Cd₃In (Immm), ε_[100] = -0.8%, uniaxial | PBE+D3(BJ) (remark: doubtful) | strain energy 0.316 meV per atom
GeSn2N4 (P21/m), +1.5% uniaxial strain along [001] | r2SCAN | strain energy 1.326 meV per atom | tension-positive uniaxial stress 1.958 GPa
ordered Si₀.₅Ge₀.₅ (Imm2), under biaxial strain of -1.5% in the (001) plane, other dimensions fixed | PET-OMat-S (machine-learned potential) | strain energy 5.630 meV per atom | average in-plane normal stress (+ tensile, − compressive) -2.655 GPa
Bi2WO6 (Cmce), +1% uniaxial strain along [001] | PBEsol | strain energy 0.806 meV per atom | tension-positive uniaxial stress 2.041 GPa
W3MoSe5Te3 (Pm), +3.6% shear strain between [010] and [001] | MACE-MPA-0+D3(BJ) (machine-learned potential) | strain energy 1.429 meV per atom | shear stress component 0.552 GPa
ordered Ge₀.₅Si₂.₅N₄ (Pm), under biaxial strain of +2% in the (001) plane, other dimensions fixed | PET-OMat-S (machine-learned potential) | strain energy 13.65 meV per atom | average in-plane normal stress (+ tensile, − compressive) 9.617 GPa
ordered SnS₁.₂₅Se₀.₇₅ (Cm), -1% isotropic strain within the (001) plane | PBEsol | strain energy 1.492 meV per atom | average in-plane normal stress (+ tensile, − compressive) -0.950 GPa
Si2GeO6 (C222), +1.5% biaxial strain in the (001) plane | rigid-ion Morse (force field) | strain energy 2.697 meV per atom | average in-plane normal stress (+ tensile, − compressive) 1.924 GPa
MgCd₃Hg₃Te₇ (R3m), +2% isotropic strain within the (0001) plane | PBEsol | strain energy 5.804 meV per atom | average in-plane normal stress (+ tensile, − compressive) 1.384 GPa
Cu2NF (P-4m2), +1.5% biaxial strain in the (001) plane | PET-OMat-S (machine-learned potential) | strain energy 2.099 meV per atom | average in-plane normal stress (+ tensile, − compressive) 1.855 GPa
Au5Sb (R32), +1.6% biaxial strain in the (0001) plane, other dimensions held | PBEsol (remark: doubtful) | strain energy 7.349 meV per atom
SnSi₆C₇ (R3m), under biaxial strain of +3% in the (0001) plane, other dimensions fixed | PET-OMat-S (machine-learned potential) | strain energy 28.91 meV per atom | average in-plane normal stress (+ tensile, − compressive) 12.82 GPa